Relaxed structures from a DFT study of these cases:
- a (001) superlattice of perovskite CaTiO3 and CaZrO3; 1 and 1 cation planes in turn, stress-free
- perovskite CaZrO3; stress-free

They can include metastable forms, forms that only their symmetry keeps from distorting, and reference structures, such as a clean host or a free molecule. Many lattices were held, and may come from another functional. Learned potentials proposed many of the starting structures, and made any amorphous part.

A crystal, started in the perovskite structure (Ca2TiZrO6), loosely relaxed in PBEsol with the lattice free:
{"group": "P2_1", "cell": {"a": 7.789, "b": 7.811, "c": 7.833, "beta": 91.72}, "sites": [["Ca", "2a", 0.2316, 0.4909, 0.272], ["Ca", "2a", 0.2474, 0.4981, 0.7847], ["Ca", "2a", 0.2833, 0.997, 0.7218], ["Ca", "2a", 0.2936, 0.0028, 0.2359], ["O", "2a", 0.0324, 0.9967, 0.0848], ["O", "2a", 0.0477, 0.8154, 0.7537], ["O", "2a", 0.0498, 0.1806, 0.7488], ["O", "2a", 0.0766, 0.5006, 0.5422], ["O", "2a", 0.2596, 0.8063, 0.457], ["O", "2a", 0.2603, 0.209, 0.4451], ["O", "2a", 0.2615, 0.2949, 0.0403], ["O", "2a", 0.2619, 0.6908, 0.0471], ["O", "2a", 0.4447, 0.9932, 0.9791], ["O", "2a", 0.4536, 0.7171, 0.7546], ["O", "2a", 0.456, 0.2861, 0.7446], ["O", "2a", 0.468, 0.5073, 0.4561], ["Ti", "2a", 0.4946, 0.7591, 0.9888], ["Ti", "2a", 0.4999, 0.7454, 0.4871], ["Zr", "2a", 0.001, 0.7499, 0.5008], ["Zr", "2a", 0.0017, 0.7461, 0.0027]]}

A crystal, started in the perovskite structure (Ca2TiZrO6), relaxed in r2SCAN+rVV10 with the lattice free:
{"group": "P2_1", "cell": {"a": 7.813, "b": 7.819, "c": 7.837, "beta": 91.65}, "sites": [["Ca", "2a", 0.2329, 0.5055, 0.7724], ["Ca", "2a", 0.2481, 0.5057, 0.2839], ["Ca", "2a", 0.2837, 0.008, 0.2212], ["Ca", "2a", 0.2928, 0.0082, 0.735], ["O", "2a", 0.0316, 0.0052, 0.5847], ["O", "2a", 0.0485, 0.1886, 0.2502], ["O", "2a", 0.0497, 0.8231, 0.2524], ["O", "2a", 0.0759, 0.5056, 0.0424], ["O", "2a", 0.2597, 0.2082, 0.9491], ["O", "2a", 0.2603, 0.804, 0.9522], ["O", "2a", 0.2616, 0.3032, 0.5424], ["O", "2a", 0.2622, 0.7018, 0.546], ["O", "2a", 0.4463, 0.0004, 0.4792], ["O", "2a", 0.4542, 0.2883, 0.2451], ["O", "2a", 0.4548, 0.7224, 0.2537], ["O", "2a", 0.4677, 0.5034, 0.9587], ["Ti", "2a", 0.4954, 0.7654, 0.4881], ["Ti", "2a", 0.4956, 0.2677, 0.0094], ["Zr", "2a", 0.001, 0.7551, 0.5011], ["Zr", "2a", 0.0011, 0.756, 0.0009]]}

A crystal, started in the perovskite structure (Ca2TiZrO6), relaxed in LDA with the lattice free:
{"group": "P2_1", "cell": {"a": 7.736, "b": 7.713, "c": 7.738, "beta": 91.85}, "sites": [["Ca", "2a", 0.205, 0.0082, 0.7655], ["Ca", "2a", 0.2143, 0.0071, 0.2798], ["Ca", "2a", 0.2516, 0.5051, 0.2136], ["Ca", "2a", 0.2687, 0.5046, 0.7261], ["O", "2a", 0.0322, 0.5053, 0.5425], ["O", "2a", 0.0457, 0.2892, 0.2532], ["O", "2a", 0.0461, 0.7219, 0.2479], ["O", "2a", 0.0546, 0.0021, 0.0207], ["O", "2a", 0.238, 0.6997, 0.9537], ["O", "2a", 0.2385, 0.3053, 0.9563], ["O", "2a", 0.2402, 0.8065, 0.549], ["O", "2a", 0.2403, 0.2079, 0.5524], ["O", "2a", 0.4196, 0.5061, 0.457], ["O", "2a", 0.4491, 0.1861, 0.2496], ["O", "2a", 0.4495, 0.8265, 0.2476], ["O", "2a", 0.4675, 0.0052, 0.911], ["Ti", "2a", 0.0031, 0.2641, 0.4921], ["Ti", "2a", 0.0039, 0.7636, 0.0095], ["Zr", "2a", 0.499, 0.755, 0.9991], ["Zr", "2a", 0.4992, 0.7562, 0.4993]]}

A crystal, started in the perovskite structure (8 Ca, 24 O, 4 Ti and 4 Zr atoms), relaxed in PBEsol with the lattice free:
40
Lattice="7.804 -0.0068 0.0008 -0.0068 7.8257 0.1162 0.0006 0.1162 7.7969" pbc="T T T"
O 2.296 2.359 0.13
O 5.43 2.394 0.135
O 1.538 5.542 0.186
O 6.232 5.571 0.19
Ca 3.822 0.307 0.292
Ca 3.818 4.102 0.403
O 1.658 0.036 1.613
O 6.084 0.049 1.614
O 3.892 6.103 1.632
O 7.79 2.357 1.764
Ti 1.848 2.126 2.005
Ti 5.713 2.123 2.035
Ti 5.735 6.053 2.012
Ti 1.82 6.008 2.058
O 3.884 1.693 2.249
O 2.183 3.956 2.376
O 5.549 3.965 2.381
O 7.796 5.79 2.472
Ca 7.719 3.831 3.717
Ca 7.719 7.832 3.684
O 1.551 1.638 3.864
O 6.184 1.679 3.869
O 2.342 6.288 3.917
O 5.43 6.313 3.918
Ca 3.85 4.315 3.988
Ca 3.839 0.286 4.06
O 3.851 2.426 5.302
O 1.367 4.052 5.536
O 6.328 4.056 5.556
O 7.759 6.669 5.708
Zr 1.898 2.095 5.882
Zr 5.794 2.096 5.9
Zr 1.901 6.006 5.948
Zr 5.804 6.012 5.96
O 2.425 0.132 6.248
O 3.856 5.35 6.188
O 5.274 0.134 6.258
O 7.753 1.778 6.486
Ca 7.738 3.899 7.73
Ca 7.753 7.744 7.899
